Computed values

Compound, Space group, Case, Functional, Remark, Bond length H-O (at the defect) [Å], Distance H···O (to the nearest acceptor that the defect's H faces) [Å]
tetragonal strontium titanate, I4/mcm, "H interstitial (H_i), q = +1, C1 (near-C2v) symmetry", PBEsol at r2SCAN's lattice, the perfect host has unstable modes in r2SCAN, 0.989, 2.153